First-principles data

transition-state theory on HSE06-D3(BJ)//r2SCAN+rVV10 predicts that the reaction O-H* + Ru(acac)3 → O-Ru(acac)2* + Hacac (Ru(acac)3 = tris(acetylacetonato)ruthenium) at a full inhibitor layer of (dimethylamino)trimethylsilane (bound by SiMe3(NMe2) + H* → SiC3H9* + C2H7N; 2.8 per nm²), less one molecule per cell, on amorphous SiO$_2$ surface bearing 4.1 OH groups per nm² (1.45 nm² supercell, gas pressure 10 Pa) (remark: not checked against measurements; from a constrained structure, not a true saddle; one patch of a glass that a learned potential made; the slab has a lower form; the top may be a constrained point on the way into the layer; with estimated vibrations) has a log10 γ (γ = reaction probability per collision) at 250 °C of -19.1.
transition-state theory on rev-vdW-DF2//r2SCAN+rVV10 predicts that isopropoxodimethylaluminium adsorbed on a full inhibitor layer of aniline (bound by aniline → C6H6N* + ½ H2; 2.7 per nm²), less one molecule per cell, on clean W(110) (1.48 nm² supercell) (remark: not checked against measurements; with estimated vibrations) has an Arrhenius activation energy E$_a$,des for desorption of the intact molecule, T = 250 °C of 1.79 eV, a log10 of the rate constant for non-dissociative desorption in s⁻¹ at 150 °C of -1.4, a log10 of the rate constant for non-dissociative desorption in s⁻¹ at 250 °C of 2.7 and a log10 of the rate constant for non-dissociative desorption in s⁻¹ at 350 °C of 5.4.
transition-state theory on rev-vdW-DF2//r2SCAN+rVV10 gives the reaction Ru(chd)(CO)3 → Ru(chd)(CO)2* + CO* (Ru(chd)(CO)3 = tricarbonyl(1,3-cyclohexadiene)ruthenium) at a full inhibitor layer of ethanol (bound by EtOH → C2H5O* + ½ H2; 6.7 per nm²), less one molecule per cell, on TiN (100), bare (1.78 nm² supercell, gas pressure 10 Pa) (remark: not checked against measurements; an unconfirmed saddle; the product can fall back, so it assumes a further step that takes 1 s; with estimated vibrations) a log10 of the net rate per site in s⁻¹ at 150 °C, ignoring competing reactions of -27.7, a log10 of the net rate per site in s⁻¹ at 250 °C, ignoring competing reactions of -25.3 and a log10 of the net rate per site in s⁻¹ at 350 °C, ignoring competing reactions of -23.7.
rev-vdW-DF2//r2SCAN+rVV10 predicts that HfCl4 adsorbed on a full inhibitor layer of (dimethylamino)trimethylsilane (bound by SiMe3(NMe2) → SiC3H9* + C2H6N*; 1.1 per nm²), less one molecule per cell, on Ru(0001), with a quarter layer of O in hcp hollows (2×2) (1.76 nm² cell) (remark: not checked against measurements) has an adsorption energy of the intact molecule, negative when bound of -2.50 eV.
r2SCAN+rVV10 gives the reaction Ru(PhEt)(Et-chd) → C16H21Ru* + H* (by C-H scission, with further changes of bonds; Ru(PhEt)(Et-chd) = (1-ethyl-1,4-cyclohexadiene)(ethylbenzene)ruthenium) on clean TiSi$_2$(001) with the C54 structure (1.57 nm² supercell) (remark: this method missed its lab check on barriers; a lower path may exist; crowded by its periodic images; other bonds change too; the slab has a lower form) a ΔE‡ relative to the separated reactants of -2.69 eV.
transition-state theory on HSE06-D3(BJ)//r2SCAN+rVV10 gives the reaction [C2H5O]* + HfCl4 → Cl* + [C2H5O]HfCl3 at a full inhibitor layer of ethanol (bound by EtOH + OH* → C2H5O* + H2O; 3.4 per nm²) on a-MoO$_3$ with 4.1 OH/nm² (Mo native oxide model) (1.46 nm² supercell, gas pressure 10 Pa) (remark: not checked against measurements; from a constrained structure, not a true saddle; one patch of a glass that a learned potential made; with estimated vibrations) a k$_B$ T² d ln k/dT for the reaction from the adsorbed state at 250 °C of 1.06 eV, a common logarithm of the forward reaction rate coefficient (per second, from the adsorbed state) at 250 °C of 2.9, a log10 of the reverse rate constant in s⁻¹ at 250 °C of 9.2 and a log10 γ (γ = reaction probability per collision) at 250 °C of 0.0.
transition-state theory on ωB97M-V//r2SCAN+rVV10 gives the reaction Ru(PhEt)(Et-chd·H)* + H2 → RuH(PhEt)(Et-chd·H)* + H* (with that H on an atom that held the fragment) on noncrystalline HfO$_2$ having OH at an areal density of 6.7 per nm², plus the surface species produced by O-H* + Ru(PhEt)(Et-chd) → O-Ru(PhEt)(Et-chd·H)* (1.19 nm² supercell, gas pressure 10 Pa) (remark: not checked against measurements; a lower path may exist; one patch of a glass that a learned potential made; the precursor's own reaction is doubtful; the product can fall back, so it assumes a further step that takes 1 s; with estimated vibrations) a log10 of the net rate per site in s⁻¹ at 150 °C, ignoring competing reactions of -25.3, a log10 of the net rate per site in s⁻¹ at 250 °C, ignoring competing reactions of -22.5, a log10 of the net rate per site in s⁻¹ at 350 °C, ignoring competing reactions of -20.6 and a log10 of the net rate per site in s⁻¹ at 450 °C, ignoring competing reactions of -19.2.
r2SCAN+rVV10 gives the reaction AlHMe2 → AlMe2* + H* (AlHMe2 = hydridodimethylaluminium) at a full inhibitor layer of butanethiol (bound by BuSH → C4H9S* + ½ H2; 6.1 per nm²), less one molecule per cell, on bare Cu(111) (1.48 nm² cell) a net Bader charge of the reacting Al atom at the TS of 2.29 e and a net Bader charge of the reacting H atom at the TS of -0.48 e.
rev-vdW-DF2//r2SCAN+rVV10 predicts that tricarbonyl(trimethylenemethane)ruthenium adsorbed on a full inhibitor layer of (dimethylamino)trimethylsilane (bound by SiMe3(NMe2) → SiC3H9* + C2H6N*; 1.1 per nm²), less one molecule per cell, on (2×1)-O/Mo(110) with 1/2 ML of O at 3-fold sites (1.82 nm² supercell) (remark: not checked against measurements) has an adsorption energy of the intact molecule, negative when bound of -0.65 eV.
ωB97M-V//r2SCAN+rVV10 gives tetrakis(dimethylamido)hafnium adsorbed on a full inhibitor layer of acetylacetone (enol) (bound by Hacac + OH* → C5H7O2* + H2O; 3.0 per nm²), less one molecule per cell, on hydroxylated monoclinic ZrO2(-111), with 4.5 bridging OH per nm² (1.33 nm² cell) (remark: not checked against measurements; the reference layer relaxed to a lower form) an adsorption energy of the intact molecule, negative when bound of -1.16 eV.
transition-state theory on HSE06-D3(BJ)//r2SCAN+rVV10 predicts that the reaction [C8H17O3P]H* + HfCp(NMe2)3 → [C8H17O3P]Hf(C5H5)(NMe2)2* + HNMe2 (HfCp(NMe2)3 = (cyclopentadienyl)tris(dimethylamido)hafnium) at a full inhibitor layer of octylphosphonic acid (bound by OctPO3H2 + NH2* → PC8H18O3* + NH3; 4.3 per nm²) on a-Si$_3$N$_4$ with an areal density of 4.3 per nm² for NH$_2$ and 4.3 per nm² for NH (1.16 nm² supercell, gas pressure 10 Pa) (remark: not checked against measurements; from a constrained structure, not a true saddle; its edge-sharing tetrahedra may be unusually reactive; one patch of a glass that a learned potential made; the slab has a lower form; with estimated vibrations) has a k$_B$ T² d ln k/dT for the reaction from the adsorbed state at 250 °C of 5.77 eV, a common logarithm of the forward reaction rate coefficient (per second, from the adsorbed state) at 250 °C of -44.6 and a log10 γ (γ = reaction probability per collision) at 250 °C of -58.8.
r2SCAN+rVV10 predicts that the reaction MoCl5 → MoCl4* + Cl* at a full inhibitor layer of (dimethylamino)trimethylsilane (bound by SiMe3(NMe2) → SiC5H14N* + ½ H2; 1.9 per nm²) on bare Ir(111) (1.59 nm² cell) (remark: the inhibitors move aside, over an unknown barrier) has a Mo–Cl distance of the forming or breaking bond in the activated complex of 3.68 Å, a Mo–Ir distance of the forming or breaking bond in the activated complex of 2.85 Å and a Cl–Ir distance of the forming or breaking bond in the activated complex of 2.37 Å.